Calculated properties

EtNH2 adsorbed on Si(111), with one H on each top Si atom, non-dissociative adsorption, θ = 0.87 nm⁻² / r2SCAN+rVV10 / d_min(H_ads···H_surf), nonbonded: 2.29 angstrom / largest C-H bond length change, adsorbed minus free molecule: 0.011 angstrom
SiH2(NEt2)2 adsorbed on 4H-SiC(0001), with one H on each top Si atom, non-dissociative adsorption, θ = 0.64 nm⁻² / r2SCAN+rVV10 / d_min(H_ads···H_surf), nonbonded: 2.36 angstrom